[r²SCAN+rVV10] aluminium tribromide (No. 14): theoretical density = 3.45 g/cm^3, energy relative to the most stable decomposition products = 23 meV atom⁻¹, cohesive energy (E_coh) = 3.26 eV per atom [measured: density = 3.2 g/cm³ (monoclinic, 298 K), cohesive energy = 2.95 eV per atom (heats of formation)]
[r²SCAN+rVV10] Ba2HfWO7 (Ama2): theoretical density = 7.83 g/cm^3, energy relative to the most stable decomposition products = 26 meV atom⁻¹, cohesive energy (E_coh) = 6.84 eV per atom
[r²SCAN+rVV10] Tl2I4O3 (No. 8), spin polarization neglected: theoretical density = 6.15 g/cm^3, cohesive energy (E_coh) = 2.58 eV per atom
[r2SCAN] PdSm2BaO5 (No. 127): theoretical density = 7.92 g/cm^3, energy relative to the most stable decomposition products = -33 meV atom⁻¹
[r2SCAN] PtSrP (No. 187): theoretical density = 7.89 g/cm^3, energy relative to the most stable decomposition products = 16 meV atom⁻¹, cohesive energy (E_coh) = 4.87 eV per atom, density of states at the Fermi energy = 0.39 per eV per atom
[r²SCAN+rVV10] CsW4S8 (P-6m2): theoretical density = 5.91 g/cm^3, energy relative to the most stable decomposition products = 41 meV atom⁻¹, cohesive energy (E_coh) = 5.46 eV per atom, density of states at the Fermi energy = 0.26 per eV per atom
[PBEsol] Sr2Mg17 (R-3m): theoretical density = 2.03 g/cm^3, density of states at the Fermi energy = 0.49 per eV per atom
[r2SCAN] LiMgIrH6 (F-43m), no spin: theoretical density = 5.31 g/cm^3, cohesive energy (E_coh) = 3.20 eV per atom
[r2SCAN] Hg2DyPm (No. 225): theoretical density = 11.23 g/cm^3, energy relative to the most stable decomposition products = 7 meV atom⁻¹, density of states at the Fermi energy = 1.03 per eV per atom
[rev-vdW-DF2] LaLuSe3 (Cmcm): theoretical density = 6.93 g/cm^3, energy relative to the most stable decomposition products = -15 meV atom⁻¹
[r²SCAN+rVV10] GaZnSiAs3 (No. 8): theoretical density = 4.95 g/cm^3, energy relative to the most stable decomposition products = 19 meV atom⁻¹, cohesive energy (E_coh) = 3.43 eV per atom
[PBE] NaGeP (No. 160): theoretical density = 3.12 g/cm^3, energy relative to the most stable decomposition products = 17 meV atom⁻¹, cohesive energy (E_coh) = 3.05 eV per atom
[r2SCAN] iridium ditelluride (No. 12): theoretical density = 10.21 g/cm^3, energy relative to the most stable decomposition products = -58 meV atom⁻¹, cohesive energy (E_coh) = 4.23 eV per atom, density of states at the Fermi energy = 0.17 per eV per atom [measured: IrTe2 (P-3m1): density = 10.3 g/cm³ (X-ray density)]
[r2SCAN] TiBa3O5 (No. 38): theoretical density = 5.96 g/cm^3, energy relative to the most stable decomposition products = 21 meV atom⁻¹, cohesive energy (E_coh) = 5.93 eV per atom
[r²SCAN+rVV10] tellurium(IV) oxide (No. 43): theoretical density = 5.74 g/cm^3, cohesive energy (E_coh) = 3.83 eV per atom [measured: TeO2 (P41212): cohesive energy = 3.57 eV per atom (heats of formation); TeO2 (paratellurite, P41212): density = 6 g/cm³ (293 K)]
[r2SCAN] Au2Sr2GeSi (No. 187): theoretical density = 7.42 g/cm^3, energy relative to the most stable decomposition products = 17 meV atom⁻¹, cohesive energy (E_coh) = 3.89 eV per atom, density of states at the Fermi energy = 0.51 per eV per atom
[r2SCAN] BaW2P2 (I4/mmm): theoretical density = 9.00 g/cm^3, cohesive energy (E_coh) = 5.55 eV per atom, density of states at the Fermi energy = 0.43 per eV per atom
[r2SCAN] ZnOs2Mo (No. 225): theoretical density = 15.72 g/cm^3, cohesive energy (E_coh) = 5.74 eV per atom, density of states at the Fermi energy = 0.212 per eV per atom
[PBEsol] GaLi3 (No. 225): theoretical density = 2.42 g/cm^3, density of states at the Fermi energy = 0.39 per eV per atom
[r2SCAN] SnAuSe (No. 198): theoretical density = 9.20 g/cm^3, cohesive energy (E_coh) = 3.34 eV per atom, density of states at the Fermi energy = 0.235 per eV per atom
[r2SCAN] Dy5S7 (C2/m): theoretical density = 6.32 g/cm^3, energy relative to the most stable decomposition products = -1 meV atom⁻¹, density of states at the Fermi energy = 0.11 per eV per atom [measured: density = 6.35 g/cm³]
[r2SCAN] D03 SnCu3: theoretical density = 9.13 g/cm^3, energy relative to the most stable decomposition products = 89 meV atom⁻¹, cohesive energy (E_coh) = 3.65 eV per atom, density of states at the Fermi energy = 0.20 per eV per atom [measured: SnCu3 (orthorhombic Cu3Ti type, Pmmn): density = 8.9 g/cm³]
[r2SCAN] scandium orthoaluminate (No. 161): theoretical density = 4.08 g/cm^3, energy relative to the most stable decomposition products = 54 meV atom⁻¹, cohesive energy (E_coh) = 6.76 eV per atom [measured: ScAlO3 (perovskite, Pnma): density = 4.28 g/cm³]
[r2SCAN] magnesium germanium nitride (No. 122): theoretical density = 4.39 g/cm^3 [measured: MgGeN2 (Pna21): density = 4.41 g/cm³ (X-ray density, X-ray powder diffraction)]